Calculated properties

Na2HgSiSe4 (I-42m) | HISS | conduction-band effective mass: 0.25 m_0
CdAl4As4S (R3m, no. 160) | mTASK | conduction-band effective mass: 0.34 m_0
Pb2TiSe2S2 (Fmm2, no. 42) | DFT-PBEsol | conduction-band effective mass: 0.26 m_0
Sc2O2Se (P-3m1, no. 164) | DFT-PBEsol | conduction-band effective mass: 0.74 m_0
Fr2MoOI5 (I4mm, no. 107) | HLE17 (remark: not the ground state; doubtful) | conduction-band effective mass: 2.07 m_0
CaZr2SO8 (Cmmm, no. 65) | MS-B86bl | conduction-band effective mass: 0.87 m_0
Te4O4SeS3 (Cm, no. 8) | r²SCAN+D3(BJ) | conduction-band effective mass: 0.28 m_0
MgZn5S5Se (P3m1, no. 156) | DFT-PBEsol | conduction-band effective mass: 0.16 m_0
AgAuAs2O4 (Pm, no. 6) | optB88-vdW | conduction-band effective mass: 0.57 m_0
RbPbIrH6 (P3m1, no. 156) | PBEsol+SOC | conduction-band effective mass: 1.29 m_0
ordered Mg0.5Hg0.5S (R3m, no. 160) | TASK | conduction-band effective mass: 0.21 m_0
RbKBaSrCl6 (R3, no. 146) | MS-PBEl | conduction-band effective mass: 0.49 m_0
Ca2HgZnTe4 (R3m, no. 160) | DFT-PBEsol | conduction-band effective mass: 0.09 m_0
BiSb3Te4Br4 (Cm, no. 8) | r²SCAN+D3(BJ) | conduction-band effective mass: 0.49 m_0
Lu2BiSbO8 (C2, no. 5) | DFT-r2SCAN | conduction-band effective mass: 0.39 m_0
Mg5ZnSSe2Te3 (Pm, no. 6) | r²SCAN-L | conduction-band effective mass: 0.22 m_0